Computed values

## AgCu₃Ga₃ (I4mm, No. 107)
AM05 results
remark: doubtful: it includes the strain energy of another functional's geometry
energy of formation: -0.05 eV/atom

## C₁₀H₁₀Cl₂ZnN₆O₂ (P1̄, No. 2)
rVV10 results
energy of formation: -0.34 eV/atom

## In₂GaSb₃ (C2/c, No. 15)
HSE06 results
remark: doubtful: it includes the strain energy of another functional's geometry
energy of formation: 0.03 eV/atom

## NiPtAl12 (P-1)
HSE06 results
energy of formation: -0.25 eV/atom

## Cr₄Zn₂CN (P3̄m1, No. 164)
LDA results
remark: doubtful: it includes the strain energy of another functional's geometry
energy of formation: -0.26 eV/atom

## Pt₂NiAuAl₆ (P3m1, No. 156)
vdW-DF2 results
remark: doubtful: it includes the strain energy of another functional's geometry
energy of formation: -0.67 eV/atom

## Ti5CN4 (R-3m)
PBEsol results
energy of formation: -1.77 eV/atom

## NbZrW₂C₄ (P1̄, No. 2)
MACE-MPA-0 (machine-learned potential) results
energy of formation: -0.28 eV/atom

## Ti₃Nb₄N₇ (R3̄m, No. 166)
PBEsol results
energy of formation: -1.53 eV/atom

## In₂Ga₄SeS₅ (Cm, No. 8)
r²SCAN+D3(BJ) results
energy of formation: -0.74 eV/atom

## Lu₃O₄At (P4/mmm, No. 123)
r²SCAN results
energy of formation: -3.37 eV/atom

## Zr₂NbFe₂ (Immm, No. 71)
PET-OMat-S (machine-learned potential) results
energy of formation: -0.14 eV/atom

## Au₈Ag (I4/mmm, No. 139)
PBEsol results
energy of formation: -0.02 eV/atom

## Na₄CuBr₅ (R3m, No. 160)
PBEsol results
energy of formation: -1.30 eV/atom

## CsYCl₂Br₂ (R3m, No. 160)
PBEsol results
energy of formation: -2.07 eV/atom

## NaIn₂LaP₂ (P3̄m1, No. 164)
LDA results
remark: doubtful: it includes the strain energy of another functional's geometry
energy of formation: -0.35 eV/atom

## Bi₂CuAgO₄ (P6̄m2, No. 187)
HSE06 results
energy of formation: -0.76 eV/atom

## ordered PdSi₁.₅Ge₀.₅ (Pn3̄m, No. 224)
HSE06 results
remark: doubtful: it includes the strain energy of another functional's geometry
energy of formation: -0.20 eV/atom

## ordered CaSrSi₀.₅Ge₀.₅ (P4̄m2, No. 115)
HSE06 results
energy of formation: -0.51 eV/atom

## AgAuSn (F-43m)
PBEsol results
energy of formation: -0.08 eV/atom

## SnGe₂C (P3m1, No. 156)
HSE06 results
remark: doubtful: it includes the strain energy of another functional's geometry
energy of formation: 1.22 eV/atom

## Cs₂CuAuCl₆ (I4/mmm, No. 139)
WC results
energy of formation: -1.36 eV/atom

## Sn3PtS8 (P-3m1)
rSCAN results
remark: doubtful: it includes the strain energy of another functional's geometry
energy of formation: -0.49 eV/atom

## Pb8S3O2SeTe2 (Pmm2)
TM results
remark: doubtful: it includes the strain energy of another functional's geometry
energy of formation: -0.54 eV/atom

## Mo₃Rh₄Ni (Cmm2, No. 35)
PBEsol results
energy of formation: -0.07 eV/atom

## Na₂LiSbS₄ (I4̄, No. 82)
LDA results
energy of formation: -0.86 eV/atom

## TiW (P4₂/mmc, No. 131)
AM05 results
remark: doubtful: it includes the strain energy of another functional's geometry
energy of formation: 0.00 eV/atom

## AsS (P6₃mc, No. 186)
r²SCAN+rVV10 results
remark: doubtful: it includes the strain energy of another functional's geometry
energy of formation: 0.41 eV/atom
experiment: AsS (realgar, P21/c): formation enthalpy = -30.9 kJ/mol, or -0.16 eV/atom (298.15 K)

## WSi₂ (Cmcm, No. 63)
OFR2 results
remark: doubtful: it includes the strain energy of another functional's geometry
energy of formation: -0.02 eV/atom
experiment: WSi2 (I4/mmm): formation enthalpy = -22.2 kcal/mol (298 K)

## NbCu₇ (Fm3̄m, No. 225)
PBEsol results
energy of formation: 0.23 eV/atom

## Hf₃Co₂Pt₂Si₅ (Pmm2, No. 25)
PBEsol results
energy of formation: -0.75 eV/atom

## Co₂Ni₂CuAl₅ (P2/m, No. 10)
r²SCAN results
energy of formation: -0.54 eV/atom